DFT results

cubic Al in Fm-3m, no. 225, (111) cleavage through a layer of substitutional Si on Al sites, 3.63 Si per nm² or 1 per 4 primitive cells of the plane, neutral cell, cut between atomic planes 2.30 Å apart by RPBE on rescaled r²SCAN geometries (remark: not checked against measurements) => rigid ΔW$_{sep}$ per Si atom (doped minus pure crystal) -0.08 eV, maximum traction under rigid separation (estimated at the r2SCAN peak-traction opening) 10.7 GPa, relative shift of the maximum traction from the pure-crystal value, estimated at the opening of maximum traction in r2SCAN -0.8 %
cubic Cu in Fm-3m, no. 225, (111) cleavage through a layer of substitutional Si on Cu sites, 4.52 Si per nm² or 1 per 4 primitive cells of the plane, neutral cell, cut between atomic planes 2.06 Å apart by DFT-r2SCAN (remark: not checked against measurements) => rigid ΔW$_{sep}$ per Si atom (doped minus pure crystal) -0.48 eV, theoretical cohesive strength for rigid-block separation 20.8 GPa, peak traction change Δσ$_{max}$/σ$_{max}$,0 relative to the pure crystal -6.5 %